compound, case, theory, remark, initial-state Zn 1s binding energy relative to the average for zinc in the defect-free film [eV], "Zn 1s binding energy shift without final-state effects, relative to the same atom in the absence of the defect [eV]"
amorphous In-Ga-Zn oxide (In:Ga:Zn = 5:1:6), "Zn atom (bonded to 3 O and 1 H; to 3 O without the defect; 2.08 Å from the defect) at an O vacancy holding two H (charge 0; as two H on metals; the missing O was bonded to 4 Zn; nearest metals Zn at 1.9 Å, Zn at 1.9 Å, Zn at 1.9 Å, Zn at 2.2 Å and Ga at 3.5 Å)", r2SCAN meta-GGA, not checked against measurements; a learned potential made the glass; with the core hole its sign may differ, 0.46, -0.38
non-crystalline Ga-Zn oxide of metal composition Ga:Zn = 1:2, "Zn atom (bonded to 4 O; 2.54 Å from the defect) at interstitial H (charge +1; as a hydroxyl; nearest metals Ga at 2.5 Å, Zn at 2.5 Å, Zn at 2.8 Å, Ga at 3.0 Å and Zn at 3.3 Å)", r2SCAN meta-GGA, "not checked against measurements; a learned potential made the glass; includes a lasting rearrangement of the glass; without the cell's charged background, about 0.2 eV higher per unit of positive charge; with the core hole its sign may differ", -0.05, -0.18
"amorphous multicomponent oxide with In, Ga and Zn cations in a mole ratio of 5:1:3", "Zn atom (neighbours O at 1.93, 1.94 and 1.96 Å; H at 1.70 Å; nearest metal In at 2.96 Å; 1.7 Å from the defect) at interstitial H (charge -1; as H on metal; nearest metals Zn at 1.7 Å, In at 1.9 Å, Zn at 2.5 Å, Ga at 2.9 Å and In at 3.2 Å)", r2SCAN meta-GGA, "not checked against measurements; a learned potential made the glass; usually not the lowest form at this charge; without the cell's charged background, about 0.2 eV higher per unit of positive charge; with the core hole its sign may differ", 0.46, -0.01
"amorphous multicomponent oxide with In, Ga and Zn cations in a mole ratio of 2:1:3", "Zn atom (bonded to 4 O and 1 H; to 5 O without the defect; 1.78 Å from the defect) at an O vacancy with one H 2.6 Å away (charge -1; as H on metal; the missing O was bonded to 3 In and 1 Zn; the metals nearest to the vacant site are In at 1.8 Å, Zn at 2.3 Å, In at 2.3 Å, In at 2.6 Å and Zn at 2.8 Å)", r2SCAN meta-GGA, "not checked against measurements; a learned potential made the glass; it may ionize in a larger cell; metals trap two of the electrons, and in HSE06 such forms are almost never as stable as charge +1; without the cell's charged background, about 0.2 eV higher per unit of positive charge; with the core hole its sign may differ", 0.30, 0.50